Simulation summary

1. cubic SrO (100) on top of rhombohedral Ga2O3 (01-12): r2SCAN+rVV10 with HSE06 band edges valence offset (film less substrate) 0.304 eV, conduction offset (film less substrate) 0.444 eV
2. Fm-3m Rb2O(110) on P3221 SiO2(01-11), fit 4: r2SCAN+rVV10 with HSE06 band edges valence offset (film less substrate) 2.64 eV, conduction offset (film less substrate) -2.47 eV
3. Pnma GdScO3(110) on P63/mmc WSe2(0001): r2SCAN+rVV10 with HSE06 band edges (remark: 4f levels left out) valence offset (film less substrate) -1.17 eV, conduction offset (film less substrate) 3.69 eV
4. F-43m CdTe(110) on R-3m AgScO2(01-12), fit 2: r2SCAN+rVV10 with HSE06 band edges valence offset (film less substrate) 1.35 eV, conduction offset (film less substrate) -0.877 eV
5. tetragonal ZnSiAs2 (100) on top of cubic BaTe (100): r2SCAN+rVV10 with HSE06 band edges valence offset (film less substrate) 0.381 eV, conduction offset (film less substrate) 0.0316 eV
6. F-43m LiAlGe(110) on F-43m InAs(110): r2SCAN+rVV10 with HSE06 band edges valence offset (film less substrate) 0.709 eV, conduction offset (film less substrate) 0.743 eV
7. tetragonal CdZnTe2 (112) [zincblende (110)] on top of cubic HfPdSn (110), lattice match 2: r2SCAN+rVV10 with HSE06 band edges valence offset (film less substrate) -1.03 eV, conduction offset (film less substrate) -0.0773 eV
8. P4/nmm AgLaOS(001) on I-4 ZnGa2Te4(100): r2SCAN+rVV10 with HSE06 band edges valence offset (film less substrate) -0.306 eV, conduction offset (film less substrate) 0.548 eV
9. trigonal MgBe2N2 (0001) on top of InSe (0001) (P6_3/mmc): r2SCAN+rVV10 with HSE06 band edges valence offset (film less substrate) 0.0446 eV, conduction offset (film less substrate) 4.35 eV
10. orthorhombic OsP2 (010) on top of hexagonal MoSe2 (0001): r2SCAN+rVV10 with HSE06 band edges valence offset (film less substrate) -0.657 eV, conduction offset (film less substrate) -0.681 eV
11. cubic PbS (100) on top of tetragonal Cu2HgSiTe4 (001): r2SCAN+rVV10 with HSE06 band edges valence offset (film less substrate) -0.432 eV, conduction offset (film less substrate) -0.682 eV
12. cubic NaF (100) on top of tetragonal AgGaS2 (110): r2SCAN+rVV10 with HSE06 band edges valence offset (film less substrate) -3.48 eV, conduction offset (film less substrate) 3.09 eV